Simulation summary

Bis(ethylbenzene)molybdenum adsorbed on a full inhibitor layer of acetic acid (bound by AcOH + OH* → C2H3O2* + H2O; 3.4 per nm²), less one molecule per cell, on a-SiO2 (4.1 OH/nm²) (simulation cell cross-section 1.45 nm²) was studied in transition-state theory on optB88-vdW//r2SCAN+rVV10 (remark: not checked against measurements; a structure isn't fully relaxed; one patch of a glass that a learned potential made; the slab has a lower form; with estimated vibrations), where its 150 °C rate constant for desorption as the intact molecule, as log10(k/s⁻¹) equals 8.4, its 250 °C rate constant for desorption as the intact molecule, as log10(k/s⁻¹) equals 10.4 and its 350 °C rate constant for desorption as the intact molecule, as log10(k/s⁻¹) equals 11.6.